Calculated properties

compound; symmetry; system; method; remark; result
OsNiF₆; R3̄, rhombohedral; -; PBEsol+U; -; "density of states within about 0.2 eV of the Fermi level 0.754 states/eV per atom; spin polarisation near the Fermi level -100 %; largest spin moment on one atom 1.851 μB"
Cs₂TaOBr₅; I4mm, tetragonal; keeping the Cs₂TaOCl₅ lattice; TASK; -; hole mass (harmonic mean over directions) 1.262 m_e
MnCu₃Zn₄; P4/mmm, tetragonal; +1.5% equibiaxial strain in (100); WC; -; "density of states within about 0.2 eV of the Fermi level 0.346 states/eV per atom; spin polarisation near the Fermi level -18.12 %; largest spin moment on one atom 2.617 μB"
Sb2InSn; P4/mmm; -; PET-OMAD-S (machine-learned potential); -; formation energy -0.01 eV/atom
PbSn₅Se₆; C2/m, monoclinic; -; MACE-MPA-0 (machine-learned potential); -; "shear modulus (Hill average) 19.73 GPa; Young's modulus (Hill average) 51.83 GPa; Poisson's ratio (Hill average) 0.313; longitudinal speed of sound in a polycrystal 3.397 km/s; transverse speed of sound in a polycrystal 1.772 km/s; elastic Debye temperature 194.2 K"
Hf₃C₂Sb; P6₃/mmc, hexagonal; +0.75% equibiaxial strain in (0001); PBEsol; -; volume 15.4 Å³/atom
CuCo₅; Cmmm, orthorhombic; -; LDA; -; "density of states within about 0.2 eV of the Fermi level 1.118 states/eV per atom; spin polarisation near the Fermi level -70.35 %; largest spin moment on one atom 1.619 μB"
MgMnRu₂; R3̄m, rhombohedral; +1.5% equibiaxial strain in (0001); PBEsol; -; magnetic moment 0.00 μB/atom
Mg₂PbZnTe₄; Pm, monoclinic; +1.5% [100] uniaxial strain; r²SCAN; -; "longest distance from Mg to its first shell of neighbours 2.951 Å; mean transverse strain -0.297 %"
SrTaO₃; I4/mcm, tetragonal; +1.5% [110] uniaxial strain; r²SCAN; -; mean transverse strain -0.264 %
Ce3Pt4Ge2Si2; Immm; -; PET-OMat-S (machine-learned potential); without LO-TO splitting; highest zone-center phonon 377 cm-1
ScRh₃Co₃Ge₄; P6̄m2, hexagonal; -; PBE; -; formation energy -0.48 eV/atom